Computed values

gas-phase reaction Si2H6 → SiH3SiH + H2 by transition-state theory on ωB97M(2)//PBE0-D3(BJ) with Lindemann falloff (remark: the same calculation in ωB97M-V missed its lab check on main-group rates; the saddle lies below the separated products) → log10(k_uni/s⁻¹) at 300 °C, 100 Pa N2 buffer gas -5.7
gas-phase reaction CH3C(CH2)OH → CH2CCH2 + H2O by transition-state theory on ωB97M(2)//PBE0-D3(BJ) with Lindemann falloff (remark: the same calculation in ωB97M-V missed its lab check on main-group rates) → log10(k_uni/s⁻¹) at 300 °C, 100 Pa N2 buffer gas -17.0
outward migration of carbon at Ir(100), 1.7 C atoms/nm², from the most stable subsurface site within 2.15 Å of the surface to the most stable surface site by BEEF-vdW + harmonic transition-state theory on rescaled rev-vdW-DF2 geometries and vibrations (remark: the real surface reconstructs, unlike this one) → log₁₀(k/s⁻¹) at 200 °C 11.9, log₁₀(k/s⁻¹) at 300 °C 12.1, log₁₀(k/s⁻¹) at 400 °C 12.2
gas-phase reaction CH3C(NH)NH2 → CH3CN + NH3 by transition-state theory on PBE0-D3(BJ) with Lindemann falloff (remark: the same calculation in ωB97M-V missed its lab check on main-group rates) → log10(k_uni/s⁻¹) at 300 °C, 100 Pa N2 buffer gas -11.2